Calculated properties

| compound | space group | functional | remark | formation energy [eV/atom] |
|---|---|---|---|---|
| NaAlSe2 | C2 | r²SCAN | - | -1.2 |
| Ta2Au | P4/nmm | GGA-PBEsol | - | -0.1 |
| ordered Sn0.5Ge0.25Si0.25 | I-42d | LDA | - | 0.1 |
| HgAl4Sb4S | R3m | r²SCAN | - | -0.3 |
| BaSrCuO2Se | I4/mmm | GGA-PBEsol | - | -1.9 |
| MgAg2SiS4 | I-42m | GGA-PBEsol | - | -0.7 |
| Pb3Sn2HgTe6 | C2/m | MS2 | doubtful: it includes the strain energy of another functional's geometry | -0.3 |
| Ba4SbTe2I | I4/mmm | TPSS | doubtful: it includes the strain energy of another functional's geometry | -1.7 |
| Ti4TaRh3 | P4/mmm | r²SCAN | - | -0.6 |
| Cs2BaMgI2Br4 | I4/mmm | PBEsol+D3 | doubtful: it includes the strain energy of another functional's geometry | -2.1 |
| Ti4IrRh3Sb4 | P-43m | GGA-PBEsol | - | -0.8 |
| ordered CuAl0.5Ga0.5S2 | I-4 | LDA | doubtful: it includes the strain energy of another functional's geometry | -0.8 |
| CuNbGe | I4/mmm | r²SCAN+SOC | - | -0.3 |
| BaCuZnAs2 | I-4m2 | MS-B86bl | - | -0.6 |
| La4Cu2AuGe | Pmm2 | optB88-vdW | doubtful: it includes the strain energy of another functional's geometry | -0.5 |
| BaMg3 | Pmmm | HSE | doubtful: it includes the strain energy of another functional's geometry | 0.0 |